When LaYS3 in Pnma is calculated with DFT (r2SCAN), the n-type DOS effective mass is 0.47 m0, the N$_{c}$ at 300 K is 8.2e+18 per cm³, the energy distance from the lowest conduction band to the next is 0.47 eV, the hole mass is 1.1 m0, the m$_{h}$* (DOS) is 2.3 m0 and the valence band effective density of states N$_{v}$ at 300 K is 8.5e+19 per cm³.
We ran r2SCAN+rVV10 on NaZnScCl6 in P-31c and found that its n-type DOS effective mass is 4.7 m0, its N$_{c}$ at 300 K is 2.5e+20 per cm³, its energy distance from the lowest conduction band to the next is 0.00 eV, its hole mass is 5.9 m0, its m$_{h}$* (DOS) is 17 m0 and its valence band effective density of states N$_{v}$ at 300 K is 1.8e+21 per cm³.
We ran r2SCAN+rVV10 on C5H4NBr3 in C2/m and found that its n-type DOS effective mass is 13 m0, its N$_{c}$ at 300 K is 1.2e+21 per cm³, its energy distance from the lowest conduction band to the next is 0.00 eV, its hole mass is 1.7 m0, its m$_{h}$* (DOS) is 2.0 m0 and its valence band effective density of states N$_{v}$ at 300 K is 7.2e+19 per cm³.
When C$_{20}$H$_{16}$Cl$_{2}$O$_{4}$ in P$\bar{1}$ is calculated with r2SCAN+rVV10, the n-type DOS effective mass is 6.3 m0, the N$_{c}$ at 300 K is 4e+20 per cm³, the energy distance from the lowest conduction band to the next is 1.97 eV, the hole mass is 18 m0, the m$_{h}$* (DOS) is 13 m0 and the valence band effective density of states N$_{v}$ at 300 K is 1.2e+21 per cm³.
When Tl3Pm2TmSe6 in C2/m is calculated with r2SCAN+rVV10, the n-type DOS effective mass is 2.8 m0, the N$_{c}$ at 300 K is 1.2e+20 per cm³, the energy distance from the lowest conduction band to the next is 0.18 eV, the hole mass is 0.28 m0, the m$_{h}$* (DOS) is 0.30 m0 and the valence band effective density of states N$_{v}$ at 300 K is 4.1e+18 per cm³.
We ran DFT (r2SCAN) on CaMg$_{6}$ZnO$_{8}$ in P4/mmm and found that its n-type DOS effective mass is 0.35 m0, its N$_{c}$ at 300 K is 5.3e+18 per cm³, its energy distance from the lowest conduction band to the next is 2.39 eV, its hole mass is 1.2 m0, its m$_{h}$* (DOS) is 3.1 m0 and its valence band effective density of states N$_{v}$ at 300 K is 1.3e+20 per cm³.
We ran r2SCAN+rVV10 on Li2SrPaCl8 in Cmmm and found that its n-type DOS effective mass is 5.3 m0, its N$_{c}$ at 300 K is 3.1e+20 per cm³, its CB1–CB2 separation within the CBM spin channel is 0.04 eV, its energy distance to the bottom of the conduction band of opposite spin is 0.42 eV, its m$_{h}$* (DOS) is 20 m0 and its valence band effective density of states N$_{v}$ at 300 K is 2.3e+21 per cm³.
When benitoite-type KCaP$_{3}$O$_{9}$ is calculated with DFT (r2SCAN), the n-type DOS effective mass is 0.55 m0, the N$_{c}$ at 300 K is 1e+19 per cm³, the energy distance from the lowest conduction band to the next is 1.03 eV, the hole mass is 4.4 m0, the m$_{h}$* (DOS) is 8.6 m0 and the valence band effective density of states N$_{v}$ at 300 K is 6.3e+20 per cm³.
We ran DFT (r2SCAN) on K4Pa3NpN8 in R-3m and found that its n-type DOS effective mass is 7.0 m0, its N$_{c}$ at 300 K is 4.7e+20 per cm³, its CB1–CB2 separation within the CBM spin channel is 0.05 eV, its energy distance to the bottom of the conduction band of opposite spin is 0.37 eV, its hole mass is 7.5 m0 and its m$_{h}$* (DOS) is 3.2 m0.
We ran r2SCAN+U on Ba$_{2}$V$_{3}$HP$_{6}$O$_{22}$ in P$\bar{1}$ and found that its n-type DOS effective mass is 14 m0, its N$_{c}$ at 300 K is 1.3e+21 per cm³, its CB1–CB2 separation within the CBM spin channel is 0.01 eV, its energy distance to the bottom of the conduction band of opposite spin is 1.28 eV, its hole mass is 16 m0 and its m$_{h}$* (DOS) is 5.8 m0.
When RbZnO in Immm is calculated with r2SCAN+rVV10, the n-type DOS effective mass is 5.2 m0, the N$_{c}$ at 300 K is 3e+20 per cm³, the energy distance from the lowest conduction band to the next is 2.01 eV, the hole mass is 1.0 m0, the m$_{h}$* (DOS) is 3.4 m0 and the valence band effective density of states N$_{v}$ at 300 K is 1.6e+20 per cm³.
We ran r2SCAN+rVV10 on SrCuCrTe$_{3}$ in P2$_{1}$/m and found that its n-type DOS effective mass is 3.7 m0, its N$_{c}$ at 300 K is 1.8e+20 per cm³, its CB1–CB2 separation within the CBM spin channel is 0.00 eV, its hole mass is 0.53 m0, its m$_{h}$* (DOS) is 1.2 m0 and its valence band effective density of states N$_{v}$ at 300 K is 3.2e+19 per cm³.
When Sr$_{7}$CaMn$_{5}$Ti$_{3}$O$_{24}$ in Cm is calculated with r2SCAN+U, the n-type DOS effective mass is 1.3 m0, the N$_{c}$ at 300 K is 3.6e+19 per cm³, the CB1–CB2 separation within the CBM spin channel is 0.16 eV, the energy distance to the bottom of the conduction band of opposite spin is 0.00 eV, the hole mass is 1.7 m0 and the m$_{h}$* (DOS) is 2.1 m0.
When YBi2NpO8 in Cmmm is calculated with DFT (r2SCAN), the n-type DOS effective mass is 33 m0, the N$_{c}$ at 300 K is 4.8e+21 per cm³, the energy distance from the lowest conduction band to the next is 0.54 eV, the hole mass is 1.4 m0, the m$_{h}$* (DOS) is 1.5 m0 and the valence band effective density of states N$_{v}$ at 300 K is 4.8e+19 per cm³.
When C$_{8}$H$_{5}$FeNO$_{2}$ in P2$_{1}$2$_{1}$2$_{1}$ is calculated with r2SCAN+rVV10, the n-type DOS effective mass is 5.7 m0, the N$_{c}$ at 300 K is 3.4e+20 per cm³, the energy distance from the lowest conduction band to the next is 0.00 eV, the m$_{h}$* (DOS) is 22 m0, the valence band effective density of states N$_{v}$ at 300 K is 2.7e+21 per cm³ and the ΔE(VB1–VB2) is 0.00 eV.
When Cs$_{2}$NaInBr$_{4}$ in P2/m is calculated with r2SCAN+rVV10, the n-type DOS effective mass is 0.67 m0, the N$_{c}$ at 300 K is 1.4e+19 per cm³, the energy distance from the lowest conduction band to the next is 0.87 eV, the hole mass is 1.6 m0, the m$_{h}$* (DOS) is 1.6 m0 and the valence band effective density of states N$_{v}$ at 300 K is 5e+19 per cm³.